Calculated properties

With r2SCAN, we obtain for Ga on Ge's site next to interstitial H in rutile GeO2 (space group P42/mnm) (charge 0) (remark: such values missed their lab check) an O 1s binding energy shift from the defect-free crystal in the initial-state approximation, for one atom 2.7 Å from the defect centre (lower value of 2 site types at this distance) of -0.31 eV, an initial-state chemical shift of the oxygen 1s binding energy, referenced to the perfect lattice, for the atom with the higher value of 2 distinct kinds lying 2.7 Å from the centre of the defect of 0.08 eV, a Ge 2p binding energy shift from the defect-free crystal in the initial-state approximation, for one atom 2.8 Å from the defect centre (lower value of 2 site types at this distance) of 0.01 eV, an initial-state chemical shift of the germanium 2p binding energy, referenced to the perfect lattice, for the atom with the higher value of 2 distinct kinds lying 2.8 Å from the centre of the defect of 0.23 eV, an O 1s binding energy shift relative to defect-free bulk in the initial-state approximation (single atom 2.9 Å from the defect centre) of 0.19 eV and an O 1s binding energy shift relative to defect-free bulk in the initial-state approximation (single atom 3.0 Å from the defect centre) of -0.48 eV.
Calculations on P trapped at a vacancy of N in MoN (space group Pnma) (P next to 6 Mo and 6 N) with RPBE on rescaled r²SCAN geometries (remark: not checked against measurements; the small cell strains the interstitial, raising its energy) yield a binding energy of interstitial phosphorus to the vacancy excluding ZPE (positive for attraction) of 3.89 eV and a P–vacancy binding energy (relative to interstitial P, positive for attraction, with r2SCAN ZPE correction) of 3.89 eV.
Calculations on the reaction Sn* + 4 F* + 2 iPrOH(g) → Sn vacancy + SnF2(OiPr)2(g) + 2 HF(g) at a top Sn atom (originally bonded to 5 O and 1 F) on fluorinated rutile SnO2 (110) facet with 9.3 × 10¹⁴ F atoms/cm² (1.29 nm² cell) with RPBE//r²SCAN+rVV10 (remark: r2SCAN+rVV10 missed its lab check on which materials etch; sensitive to the slab's thickness) yield an overall reaction energy, normalised to the number of atoms removed of 3.26 eV.
Calculations on a capacitor stack at 0 V (film: wurtzite Ga0.67Sc0.33N (0001), both electrodes: Hf (0001)) (8 cation planes thick, ordered alloy with zigzag chains of the rarer cation, hcp Hf strained to fit the film, single domain, at the interface that the polarization points toward) with r²SCAN+rVV10 (remark: not checked against measurements; an interface reacted; the film reconstructed here) yield a number of contacts from film Sc to electrode Hf, normalized by interface area of 17.6 per nm², a d_min(Sc_film–Hf_electrode) of 3.21 Å and a mean contact distance between the film's scandium and the electrode's hafnium atoms of 3.53 Å.
Calculations on a Ge atom (bonded to 4 H) of intact adsorbed GeH4 on fluorinated monoclinic HfO2(001), with 7.6 bridging F per nm² (coverage 0.95 per nm²) with r²SCAN ΔSCF on r²SCAN+rVV10 geometries (remark: not checked against measurements; one of several forms of this termination; the surface is metastable, as it has a lower form; a 3p hole stands in for the 3d one) yield a Ge 3d5/2 chemical shift referenced to the germanium atom bonded to 4 H in the free GeH4 molecule of -0.25 eV, an initial-state contribution to the Ge 3d5/2 core-level shift relative to Ge bonded to 4 H in gas-phase GeH4 of 1.03 eV and a Ge 3d5/2 core-level shift minus its initial-state part, relative to Ge bonded to 4 H in gas-phase GeH4 of -1.28 eV.
With RPBE, we obtain for Co segregated to the coincidence interface between Ir(111) and Ti(0001) (one solute atom per 1.02 nm², matched at 16:13 surface cells, rotated by 13.9°, Ti strained by 2.7% and 2.7%) (remark: the same calculation in r2SCAN missed its lab check; an idealized interface, with no sites tried inside the Ti; the interface's composition is only metastable; a lower structure may exist; the conductor would break within itself first) a Rice-Wang change in work of separation per solute atom, solute on the Ir fracture surface (negative if embrittling) of -0.07 eV.
With HSE06, we obtain for a bismuth substitutional adjacent to a selenium substitutional in Si (in its lowest form at each charge) a charge-state transition level (+/0) referenced to the VBM of 0.99 eV, a dε(+1/0)/dP, referenced to the VBM of -5 meV/GPa and a pressure derivative of the (+1/0) level depth below the conduction-band minimum of -12 meV/GPa.
Calculations on B on Si's site next to interstitial H in HfSiO4 (space group I41/amd) (charge +1, spin 1/2, about C1 symmetry, nucleus: O with 1 Si at 1.63 Å and 2 Hf at 2.09 to 2.33 Å, 2.87 Å from the atom with the most spin) with HSE06 yield an isotropic hyperfine interaction with the oxygen-17 nucleus of -3.51 MHz, a ¹⁷O anisotropic HFCC A_aniso (A∥ = A_iso + 2A_aniso) of -3.28 MHz, a Voronoi spin population of the atom of 0.017 electrons, a l = 0 projected spin population in the atom's PAW sphere of 0.001 electrons and a p-orbital spin population in the atom's PAW sphere of 0.015 electrons.